DFT results

| Compound | Space group | Theory | Electron effective mass [m_e] |
|---|---|---|---|
| KNbOI<sub>4</sub> | No. 5 | r2SCAN+rVV10 | 1.50 |
| W<sub>2</sub>MoTe<sub>6</sub> | No. 156 | r2SCAN+rVV10 | 0.72 |
| C<sub>10</sub>H<sub>13</sub>N<sub>3</sub>O<sub>7</sub> | No. 4 | r2SCAN+rVV10 | 15.00 |
| C16H18 | C2/c | r2SCAN+rVV10 | 2.40 |
| La<sub>3</sub>BiSe<sub>6</sub> | No. 36 | r2SCAN+rVV10 | 1.00 |
| Fe<sub>3</sub>(O<sub>2</sub>)<sub>4</sub>(PO<sub>4</sub>)<sub>2</sub> | No. 2 | r2SCAN+U+rVV10 | 14.00 |
| ZnAu<sub>2</sub>I<sub>4</sub> | No. 121 | r2SCAN+rVV10 | 0.20 |
| Na3MnRh3O8 | R-3m | r2SCAN+U | 2.60 |